crystal & system & functional & remark & removal energy (at the easiest site found, with any ligands taken from the surface) [eV] \\
\hline
initially bare Rh(100), after adsorbing 13.9 Br per nm² & removal of one surface atom as RhBr3(g), 1.15 nm² cell & RPBE//r2SCAN+rVV10 & not checked against measurements; a rebuilt layer, which a real surface needn't reach; an upper bound; its electronic state is in doubt; r2SCAN+rVV10's magnetism here may be an artefact & 2.78 \\
initially bare Pd(111), after adsorbing 15.3 O per nm² & removal of one surface atom as PdO(g), 0.79 nm² cell & rev-vdW-DF2//r2SCAN+rVV10 & not checked against measurements; a rebuilt layer, which a real surface needn't reach; an upper bound; its electronic state is in doubt; r2SCAN+rVV10's magnetism here may be an artefact & 4.69 \\
HF-dosed m-WO$_3$(001), initially clean, at an uptake of 2.8 HF nm⁻² & removal of one surface atom as WO2F2(g), A = 1.08 nm² per surface cell & rev-vdW-DF2//r2SCAN+rVV10 & not checked against measurements; an upper bound & 3.62 \\
HCl-covered Ge(111):H (one H atop each top-layer Ge atom, 0.8 adsorbed HCl per nm²) & removal of one surface atom as GeCl(g), A = 1.25 nm² per surface cell & r2SCAN+rVV10 & not checked against measurements; a rebuilt layer, which a real surface needn't reach; an upper bound & 5.15 \\
initially bare Si(111), with adatoms and rest atoms (2×2), after adsorbing 7.8 Cl per nm² & removal of one surface atom as SiCl(g), 1.53 nm² cell & r2SCAN+rVV10 & not checked against measurements; a rebuilt layer, which a real surface needn't reach; an upper bound & 4.41 \\
rearranged form of fluorinated α-Al2O3(1-102), with terminal F and bridging F, after replacing 3.3 O per nm² by 2 F each & removal of one surface atom as AlF3(g), A = 1.22 nm² per surface cell & RPBE//r2SCAN+rVV10 & not checked against measurements; a rebuilt layer, which a real surface needn't reach; an upper bound & 2.12 \\
initially bare GaN(10-10), after replacing 1.0 N per nm² by 3 F each & removal of one surface atom as GaF3(g), 0.99 nm² cell & RPBE//r2SCAN+rVV10 & not checked against measurements; an upper bound & 4.74 \\
rearranged form of hydroxylated tetragonal SrTiO3(001), SrO-ended, with OH that bridge two Sr and lattice OH, after adsorbing 3.3 HF per nm² & removal of one surface atom as H2O(g), 1.21 nm² cell & RPBE//r2SCAN+rVV10 & not checked against measurements; an upper bound & 0.57 \\
Br/GaAs(110) with 4.4 Br atoms nm⁻² adsorbed on the originally clean surface & removal of one surface atom as AsBr3(g), A = 1.35 nm² per surface cell & RPBE//r2SCAN+rVV10 & not checked against measurements; a rebuilt layer, which a real surface needn't reach; an upper bound & 3.99 \\
diamond(100)-(2×1), with one H on each dimer atom, after replacing 11.9 H per nm² by Br & removal of one surface atom as CBr4(g), A = 1.01 nm² per surface cell & RPBE//r2SCAN+rVV10 & not checked against measurements; a rebuilt layer, which a real surface needn't reach; an upper bound & 2.25 \\
initially clean rutile GeO$_2$(110) with 2.8 O atoms per nm² each replaced by 2 F atoms & removal of one surface atom as GeF4(g), A = 1.07 nm² per surface cell & rev-vdW-DF2//r2SCAN+rVV10 & not checked against measurements; an upper bound; sensitive to the slab's thickness & 3.48 \\
clean Cu(100) surface after uptake of 7.9 S atoms/nm² & removal of one surface atom as Cu(g), A = 1.01 nm² per surface cell & rev-vdW-DF2//r2SCAN+rVV10 & not checked against measurements; an upper bound & 4.24 \\
W(110), with half a layer of O in threefold hollows (2×1), after adsorbing 3.5 Cl per nm² & removal of one surface atom as WO2Cl2(g), 1.13 nm² cell & r2SCAN+rVV10 & not checked against measurements; an upper bound & 8.69 \\
F/4H-SiC(11-20) at 3.7 F per nm², starting from the bare surface & removal of one surface atom as SiF(g), A = 1.07 nm² per surface cell & RPBE//r2SCAN+rVV10 & not checked against measurements; an upper bound & 4.15 \\
α-quartz SiO2(10-10) with 7.6 vicinal silanols per nm², after adsorbing 4.6 HF per nm² & removal of one surface atom as H2O(g), A = 1.31 nm² per surface cell & r2SCAN+rVV10 & not checked against measurements; an upper bound & 0.48 \\
clean Ru(10-10) surface after uptake of 13.1 S atoms/nm² & removal of one surface atom as Ru(g), A = 0.92 nm² per surface cell & RPBE//r2SCAN+rVV10 & not checked against measurements; a rebuilt layer, which a real surface needn't reach; an upper bound; r2SCAN+rVV10's magnetism here may be an artefact & 6.93 \\
formerly bare c-TaN(100) after exchanging 5.2 N per nm² for F at 3 F per N & removal of one surface atom as Ta(g), A = 0.77 nm² per surface cell & rev-vdW-DF2//r2SCAN+rVV10 & not checked against measurements; a rebuilt layer, which a real surface needn't reach; an upper bound; r2SCAN+rVV10's magnetism here may be an artefact; the slab may be too thin; the starting surface has a lower form & 8.92 \\
Cl/In$_{0.5}$Ga$_{0.5}$As(110) with 2.7 Cl atoms nm⁻² adsorbed on the originally clean surface & removal of one surface atom as InCl(g), A = 1.46 nm² per surface cell & HSE06//r2SCAN+rVV10 & not checked against measurements; a rebuilt layer, which a real surface needn't reach; an upper bound; the alloy is an ordered stand-in & 2.23 \\
(001) surface of anatase TiO$_2$, initially clean, following adsorption of 10.9 HCl nm⁻² & removal of one surface atom as TiCl4(g), A = 1.28 nm² per surface cell & r2SCAN+rVV10 & not checked against measurements; a rebuilt layer, which a real surface needn't reach; an upper bound; the starting surface has a lower form & 0.88 \\
5.3 nm⁻² HF adsorbed on β-Si$_3$N$_4$(0001) with 6.0 nm⁻² NH$_2$ and 6.0 nm⁻² NH & removal of one surface atom as SiF4(g), A = 1.50 nm² per surface cell & rev-vdW-DF2//r2SCAN+rVV10 & not checked against measurements; an upper bound & 6.62 \\
fluorinated MgO(111) holding 13.1 bridging F and 8.7 adsorbed HF, both per nm² & removal of one surface atom as MgF2(g), A = 0.92 nm² per surface cell & RPBE//r2SCAN+rVV10 & not checked against measurements; a rebuilt layer, which a real surface needn't reach; an upper bound & 3.84 \\
Si$_{0.5}$Ge$_{0.5}$(100)-(2×1), each dimer atom carrying one H, after 2.4 HCl per nm² have adsorbed & removal of one surface atom as SiCl3(g), A = 1.23 nm² per surface cell & rev-vdW-DF2//r2SCAN+rVV10 & not checked against measurements; a rebuilt layer, which a real surface needn't reach; an upper bound; one random arrangement of the alloy & 2.92 \\
TiSi$_2$(C54)(001), rearranged from the bare surface, at 15.3 adsorbed S per nm² & removal of one surface atom as SiS(g), A = 1.57 nm² per surface cell & r2SCAN+rVV10 & not checked against measurements; a rebuilt layer, which a real surface needn't reach; an upper bound & 3.20 \\
clean Au(100) surface after uptake of 3.0 I atoms/nm² & removal of one surface atom as AuI(g), A = 1.34 nm² per surface cell & rev-vdW-DF2//r2SCAN+rVV10 & not checked against measurements; an upper bound & 3.25 \\
initially bare Nb(110), after adsorbing 13.0 I per nm² & removal of one surface atom as NbI3(g), 0.92 nm² cell & RPBE//r2SCAN+rVV10 & not checked against measurements; a rebuilt layer, which a real surface needn't reach; an upper bound & 0.73 \\
rearranged form of bare monoclinic ZrO2(001), after adsorbing 11.2 HF per nm² & removal of one surface atom as ZrF4(g), 1.07 nm² cell & RPBE//r2SCAN+rVV10 & not checked against measurements; a rebuilt layer, which a real surface needn't reach; an upper bound & 1.63 \\
initially bare ZrN(100), after adsorbing 19.1 O per nm² & removal of one surface atom as ZrO2(g), 0.84 nm² cell & r2SCAN+rVV10 & not checked against measurements; a rebuilt layer, which a real surface needn't reach; an upper bound; the slab may be too thin & 9.43 \\